DFT results

With ωB97X-D3(BJ), we obtain for the ligand redistribution ReF6(g) + BCl3(g) → ReClF5(g) + BCl2F(g) a d(Re-F) for the reacting bond of reactant 1 of 1.82 Å, a MBO(Re–F) for the reacting bond in the first reactant of 1.07, a q_Hirshfeld(Re) in the first reactant of 0.92 e, a length of the reacting B–Cl bond in the second reactant of 1.74 Å, a Mayer bond order in reactant 2 of the B–Cl bond involved in the reaction of 1.33 and a Hirshfeld partial charge on the B atom of the second reactant of 0.16 e.
Calculations on the reactant complex of the gas-phase ligand exchange ReF6 + AlH(CH3)2 → ReHF5 + Al(CH3)2F (doublet) with ωB97X-D3(BJ) yield a r(Re–F) of the scissile bond of 1.89 Å, a Mayer bond order of the Re–F bond broken in the reaction of 0.82, a r(Al–H) of the scissile bond of 1.59 Å, a Mayer bond order of the Al–H bond broken in the reaction of 0.95, a Re–H separation for the bond created by the reaction of 4.70 Å and a Mayer bond index of the Re-H bond that the reaction creates of 0.00.